formula  space group  case  theory  remark  result
intermediate in the aqueous oxidation of the Si-P bond of SiH2(OH)-PH2 (a cluster model of phosphorus-doped silicon) by HO2⁻  -  3 further explicit waters, etchant at 1 mol/L, multistep oxidation; at this point: adduct  B3LYP-D4/C-PCM  -  Si–P_LG distance (LG: leaving group) 2.429 angstrom
Ni5Al3  Cmmm  off-center Cl on Ni's site, the 4h Ni site, with the a axis shorter than b  RPBE  not checked against measurements  formation energy relative to the most stable Cl site in the extreme Ni-rich limit, where a native defect has zero formation energy 0.67 eV; formation energy relative to the most stable Cl site in the extreme Al-rich limit, where a native defect has zero formation energy 0.14 eV; E$_f$ − E$_f$,min for Cl sites at mid-range chemical potentials 0.24 eV
isolated system of one neutral yttrium atom and one neutral lead atom  -  lowest unrestricted SCF solution located  scalar-relativistic CCSD(T)  unlike r2SCAN's  number of excess majority-spin electrons at a distance of 2.6 Å 3
HI adsorbate on the Al/Ir-terminated IrAl(110) facet  -  -  r2SCAN+rVV10//rev-vdW-DF2  the same calculation in rev-vdW-DF2 missed its lab check on binding energies  Gibbs free energy change on adsorption (harmonic) at 200 °C and 10 Pa 0.33 eV; Gibbs free energy change on adsorption (harmonic) at 300 °C and 10 Pa 0.54 eV; Gibbs free energy change on adsorption (harmonic) at 400 °C and 10 Pa 0.76 eV